DFT results

| crystal | space group | system | theory | remark | result |
|---|---|---|---|---|---|
| MoVS4 | P-6m2, No. 187 | As-on-S substitution (As_S) (next to 3 Mo), with 25% arsenic | MS2 | - | density of states within about 0.4 eV of the Fermi level 0.706 states/eV per atom |
| CeCu2Ge2 | I4/mmm, No. 139 | Si-on-Ge substitution (Si_Ge), 1-in-10 replacement | DFT (PBE) | doubtful | density of states within about 0.4 eV of the Fermi level 1.165 states/eV per atom; spin polarisation near the Fermi level 56.32 % |
| CoCuFe4O8 | F-43m, No. 216 | - | DFT (PBE) | - | density of states within about 0.4 eV of the Fermi level 0.749 states/eV per atom; spin polarisation near the Fermi level -86.65 %; largest spin moment on one atom 2.219 μB |
| NbW3TeS3Se4 | - | 2D sheet | DFT-LDA | - | density of states within about 0.4 eV of the Fermi level 0.452 states/eV per atom |